crystal & space group & system & functional & IP [eV] \\
\hline
β-BaZn2As2 & I4/mmm & (101) surface, 3.9 Å film & PBE & 3.8 \\
hexagonal BN & P$\bar{6}$m2 & sheet, layer count 3 & rev-vdW-DF2 & 6.0 \\
(010) orthorhombic MgO$_2$Zn surface & Pmc2$_1$ & film thickness 11.2 Å & PBEsol & 5.2 \\
(110) monoclinic AsLiSe$_2$ surface & C2/m & film thickness 16.2 Å & HSE06@PBE & 5.3 \\
GeTe & - & (100) film, ≈12-Å-thick layer & LDA & 4.6 \\
(010) monoclinic As$_2$GaIn surface & Cm & film thickness 8.3 Å & PBE & 4.9 \\
(110) chalcopyrite CdGeP$_2$ surface & I$\bar{4}$2d & film thickness 6.1 Å & HSE06@PBE & 5.9 \\
(001) monoclinic O$_6$Si$_2$Ti surface & C2/c & film thickness 5.0 Å & PBE & 7.3 \\
CdO & - & (001) film, approximately 12 Å thick, with Zn on the outermost Cd sites & r²SCAN & 6.0 \\
ZnSnAs2 & P3m1 & (11-20) surface, 8.4 Å film & HSEsol & 5.4 \\
(100) orthorhombic In$_2$SSe surface & Pmn2$_1$ & film thickness 4.1 Å & SCAN & 5.8 \\
(110) zincblende ClCu surface & - & film thickness 13.1 Å & PBEsol & 5.3 \\